DFT results

OsOF2 → OsOF + F (gas phase)
functional: PBE0-D3(BJ)//ωB97X-D3(BJ)
remark: not checked against measurements
BDE at 0 K: 4.77 eV

the gas-phase dissociation NHiPr → MeCH=NH + CH3, parent molecule: isopropylaminyl radical
functional: B2GP-PLYP-D3(BJ)//ωB97X-D3(BJ)
remark: not checked against measurements
BDE at 0 K: 0.63 eV

gas-phase dissociation NMe → N + CH3
functional: ωB97M-V//ωB97X-D3(BJ)
remark: not checked against measurements
BDE at 0 K: 3.24 eV

gas-phase dissociation BMe2(OH2) → BMe(OH2) + CH3
functional: PBE0-D3(BJ)//ωB97X-D3(BJ)
remark: not checked against measurements; a ligand is only loosely held, with no true bond
BDE at 0 K: 3.45 eV

RuH2Cl → RuH2 + Cl (gas phase)
functional: ωB97M-V//ωB97X-D3(BJ)
remark: not checked against measurements; a species has a lower, rearranged form
BDE at 0 K: 3.40 eV

gas-phase dissociation TiCl4(PMe3) → TiCl3(PMe3) + Cl
functional: ωB97M-V//ωB97X-D3(BJ)
remark: not checked against measurements
BDE at 0 K: 3.02 eV

the gas-phase dissociation SiEtCl → SiCl + C2H5
functional: CCSD(T)//ωB97X-D3(BJ)
remark: not checked against measurements
BDE at 0 K: 2.96 eV

the gas-phase dissociation Al(vinyl)3 → Al(vinyl)2 + C2H3
functional: B2GP-PLYP-D3(BJ)//ωB97X-D3(BJ)
remark: not checked against measurements
BDE at 0 K: 3.92 eV

the gas-phase dissociation BF2(NH3) → BF(NH3) + F
functional: ωB97M-V//ωB97X-D3(BJ)
remark: not checked against measurements; a ligand is only loosely held, with no true bond
BDE at 0 K: 5.42 eV

gas-phase dissociation Pd(PMe3) → Pd + PMe3
functional: r²SCAN-D4//ωB97X-D3(BJ)
remark: not checked against measurements
BDE at 0 K: 2.48 eV

the gas-phase dissociation Hf(SiMe3)Cl3 → Hf(SiMe3)Cl2 + Cl
functional: PBE0-D3(BJ)//ωB97X-D3(BJ)
remark: not checked against measurements
BDE at 0 K: 5.49 eV

the gas-phase dissociation GeF4(NHMe2) → GeF4 + HNMe2
functional: PBE0-D3(BJ)//ωB97X-D3(BJ)
remark: not checked against measurements
BDE at 0 K: 0.96 eV

bond scission in a free RuH(CO) molecule to form RuH and CO
functional: B2GP-PLYP-D3(BJ)//ωB97X-D3(BJ)
remark: not checked against measurements
BDE at 0 K: 2.37 eV

HfOI → HfO + I (gas phase)
functional: r²SCAN-D4//ωB97X-D3(BJ)
remark: not checked against measurements
BDE at 0 K: 3.28 eV

gas-phase dissociation Mo(EtCp)(CO)2(NO) → Mo(CO)2(NO) + EtCp
functional: r²SCAN-D4//ωB97X-D3(BJ)
remark: not checked against measurements; the double hybrid and the other functionals disagree
BDE at 0 K: 4.79 eV

LuF3 → LuF2 + F (gas phase)
functional: B2GP-PLYP-D3(BJ)//ωB97X-D3(BJ)
remark: not checked against measurements
BDE at 0 K: 6.41 eV

the gas-phase dissociation Si3Cl8 → SiCl3SiClSiCl3 + Cl, parent molecule: octachlorotrisilane
functional: r²SCAN-D4//ωB97X-D3(BJ)
remark: not checked against measurements
BDE at 0 K: 4.37 eV

bond scission in a free Ga(OAc)2 molecule to form Ga(OAc) and OAc
functional: B2GP-PLYP-D3(BJ)//ωB97X-D3(BJ)
remark: not checked against measurements
BDE at 0 K: 2.34 eV

OsOCl3 → OsCl3 + O (gas phase)
functional: PBE0-D3(BJ)//ωB97X-D3(BJ)
remark: not checked against measurements
BDE at 0 K: 5.05 eV

GeF → Ge + F (gas phase)
functional: PBE0-D3(BJ)//ωB97X-D3(BJ)
remark: not checked against measurements; an atom's spin-orbit lowering may be too small
BDE at 0 K: 5.18 eV

the gas-phase dissociation Mg(NEt2)(OH) → Mg(NEt2) + OH
functional: r²SCAN-D4//ωB97X-D3(BJ)
remark: not checked against measurements
BDE at 0 K: 4.53 eV

the gas-phase dissociation TiCl3(OSiMe3) → TiCl2(OSiMe3) + Cl
functional: ωB97M-V//ωB97X-D3(BJ)
remark: not checked against measurements
BDE at 0 K: 3.81 eV

the gas-phase dissociation GaMe2(GeH3) → GaMe(GeH3) + CH3
functional: B2GP-PLYP-D3(BJ)//ωB97X-D3(BJ)
remark: not checked against measurements
BDE at 0 K: 3.09 eV

gas-phase dissociation MoCp(CO)(NO) → Mo(CO)(NO) + Cp
functional: ωB97M-V//ωB97X-D3(BJ)
remark: not checked against measurements; the double hybrid and the other functionals disagree; a ground state's spin is unsure
BDE at 0 K: 4.57 eV

gas-phase dissociation HfCpMe → HfMe + Cp
functional: r²SCAN-D4//ωB97X-D3(BJ)
remark: not checked against measurements
BDE at 0 K: 4.36 eV

gas-phase dissociation PCl2(NEt2) → PCl(NEt2) + Cl
functional: r²SCAN-D4//ωB97X-D3(BJ)
remark: not checked against measurements
BDE at 0 K: 3.44 eV

GeH2(C2H4) → GeH(C2H4) + H (gas phase)
functional: r²SCAN-D4//ωB97X-D3(BJ)
remark: not checked against measurements
BDE at 0 K: 2.82 eV

gas-phase dissociation WO2H(OiPr) → W(O)H(OiPr) + O
functional: ωB97M-V//ωB97X-D3(BJ)
remark: not checked against measurements
BDE at 0 K: 7.29 eV

the gas-phase dissociation MoHF → MoF + H
functional: PBE0-D3(BJ)//ωB97X-D3(BJ)
remark: not checked against measurements
BDE at 0 K: 2.47 eV

the gas-phase dissociation SrI2 → SrI + I
functional: r²SCAN-D4//ωB97X-D3(BJ)
remark: not checked against measurements
BDE at 0 K: 3.70 eV

gas-phase dissociation ZnCl(NEt2) → Zn(NEt2) + Cl
functional: PBE0-D3(BJ)//ωB97X-D3(BJ)
remark: not checked against measurements
BDE at 0 K: 4.61 eV

loss of the allyl radical from gaseous Al(C3H5)
functional: PBE0-D3(BJ)//ωB97X-D3(BJ)
remark: not checked against measurements
BDE at 0 K: 2.62 eV